First-principles data

According to HSE, an added S atom (bonded to 3 O at 1.47 to 1.59 Å; 0.9 Å into the amorphous Al2O3 from the interface) at an O vacancy with added S (charge +6; 0.9 Å into the amorphous Al2O3 from the interface) in a stack of a-Al2O3/a-InGaZn4O7 stack (remark: one small model of the interface; includes a wider rearrangement of the stack; an unsure alignment; atoms move off their sites; the passivant doesn't stay bonded at the defect) has an intrinsic-atomic-orbital (IAO) charge of S (ground state) of 1.66 e. According to HSE06 on HSE06+D3(BJ) geometries, an S atom (bonded to 3 Mo at 2.39 Å; 3.1 Å from the defect's centre; 1.5 Å into the monolayer MoS2 from the interface) at an O dangling bond (backed by two Al) (charge -1; 1.1 Å into the amorphous Al2O3 from the interface) in a stack of monolayer MoS2 capped with amorphous Al2O3 (remark: one small model of the interface; includes a wider rearrangement of the stack) has an intrinsic-atomic-orbital (IAO) charge of S (ground state) of -0.12 e.